Computed values

TiVAl (space group I4mm)
functional: MACE-MPA-0 (machine-learned potential)
bulk modulus: 108 GPa

NbSn₂SSe₅ (space group P3m1)
functional: OFR2
density of states N(E) averaged over approximately E_F ± 0.2 eV: 0.288 states/eV per atom